compound	space group	system	theory	remark	¹⁷⁷Hf principal hyperfine coupling constant (smallest in magnitude) [MHz]	intermediate-magnitude principal value of the ¹⁷⁷Hf hyperfine tensor [MHz]	hafnium-177 hyperfine interaction tensor eigenvalue farthest from zero [MHz]
o-HfO$_2$	No. 29	yttrium substitutional on hafnium, charge 0, spin 1/2, about C1 symmetry, nucleus: Hf with 7 O at 2.02 to 2.22 Å, 2.2 Å from the atom with the most spin	DFT-HSE06	a lower, rearranged state exists; the defect's images may have set the spin's place; the electron may be partly the host's own; the isotropic part lacks core polarization	-21.1	-22.5	-24.1